Simulation summary

compound  space group  functional  remark  net magnetic moment μ [μB/atom]
NbW8  I4/mmm  r2SCAN  -  0.00
RuAsTe  P21/c  r2SCANh  -  0.00
kesterite AgCuZnSnSe4  -  r2SCAN+rVV10  -  0.00
Er2ZnS4  Fd-3m, no. 227  r2SCAN+rVV10  4f moments left out  0.00
LaRhIn2  Cmcm, no. 63  r2SCAN  -  0.00
LaAsP4  P21/m, no. 11  r2SCAN  -  0.00
Ti8ON3  Cmmm, no. 65  r2SCAN  -  0.00
ordered Hg0.8Cd0.2Te0.2Se0.8  I-4m2, no. 119  PBEsol  -  0.00
ZnGeAsP  I212121, no. 24  r2SCAN  -  0.00
InAs  P4/nmm  r2SCAN+rVV10  -  0.00
Y3InN  Pm-3m, no. 221  r2SCAN  -  0.00
Mg3BeSe4  I-42m, no. 121  r2SCAN+rVV10  -  0.00
Ba2V3O9  P21, no. 4  r2SCAN+U+rVV10  -  0.00
AgIn2AsSe2  Cc  r2SCAN  -  0.00
Ag3MnF7  P4/mbm, no. 127  r2SCAN+rVV10  -  0.00
Hf2Ti2N3  C2/m, no. 12  PBEsol  -  0.00
LaNi2Ga3  P6/mmm  r2SCAN  -  0.00
stannite Cu2HgGeTe4  -  r2SCAN+rVV10  -  0.00
HoCr4Al8  I4/mmm, no. 139  r2SCAN  4f moments left out  0.00
SrAg8Ga4  I4/mmm, no. 139  r2SCAN+rVV10  -  0.00
PaHfTc2  Fm-3m, no. 225  r2SCAN  -  0.00
Cs16Ag8BiSc7Br48  Fm-3m, no. 225  HSEsol  -  0.00
Ba12La7ScTi8Nb8O60  P3m1, no. 156  r2SCAN  -  0.00
Zr6Nb6C11  C2/m  r2SCAN  -  0.00
Ba4ZnO  C2/m, no. 12  r2SCAN  -  0.00
MnSc7V8O32  P1, no. 1  r2SCANh  the magnetic order is undecided  0.08
Mg2Pt3In  P4/mmm, no. 123  r2SCAN+rVV10  -  0.00
Ba24CoSn7O40  I-4  r2SCAN  the magnetic order is undecided  0.07
Sc2Fe3Os  P63/mmc  r2SCAN  -  1.02
La3YO6  Ia-3, no. 206  r2SCAN  -  0.00
LaCo2GeC  Cmcm, no. 63  r2SCAN  -  0.00
NiSn  Pmmn  r2SCAN  -  0.00